crystal	symmetry	case	experiment	method	remark	theoretical E_gap [eV]
tetragonal Au2 Ba1 Ga1 Mg1	I-4m2, tetragonal	-	-	HSE	-	0.0
Ge4SF6	R3	at 6 GPa	-	HSE06+D3(BJ)	doubtful: it relaxed to a cell whose proportions differ from the given one's by over 8%	3.7
rhombohedral Au1 Ga1 Se2	R-3m, rhombohedral	-	-	M06-SX	-	1.0
tetragonal Ge1 Si2	I4_1/amd, tetragonal	under biaxial strain of +1.6% in the (001) plane	-	GLLB-SC	-	0.5
NiAu2Zn	Fm-3m	-	-	HSE	-	0.0
monoclinic Al1 In2 P2 Sb1	Cm, monoclinic	using the In2AlP2As cell parameters	-	GGA-PBEsol	-	0.5
tetragonal Br4 Cs2 F2 K1 Mo1	I4/mmm, tetragonal	-	-	HSEsol	-	2.8
rock-salt AlN	-	+1.6% strain applied along the [111] axis	AlN (phase not stated): band gap = 6.0 eV (gate dielectric)	DFT-LDA	-	4.4
tetragonal Nb4 Ta3	I4/mmm, tetragonal	under biaxial strain of -2.4% in the (001) plane	-	HSE	-	0.0
orthorhombic Mo2 Nb1 Ta2 W1	Cmmm, orthorhombic	-	-	r2SCAN+SOC	-	0.0
AgCu2Al3	P-3m1	-	-	HSE	-	0.0
orthorhombic Au2 Ga1 Pd1	Fmmm, orthorhombic	-	-	HISS	-	0.0